Calculated properties

a mean-field microkinetic model on optB88-vdW//rev-vdW-DF2 (worse than guessing on published processes) gives thermal atomic layer deposition of copper on Cu(111) from copper acetylacetonate (Cu(acac)2) and H₂ (doses: 10 Pa for 2 s then 100 Pa for 10 s, with 5 s purges, acac: acetylacetonate) (remark: this model missed its lab check; the precursor already loosens a ligand as it lands; the model has no sink for the precursor's carbon, so any that stays limits growth; self-limited growth) a net areal density of Cu atoms added per cycle at 300 °C of 0.94 atoms/nm² and a net areal density of Cu atoms added per cycle at 400 °C of 5.7 atoms/nm².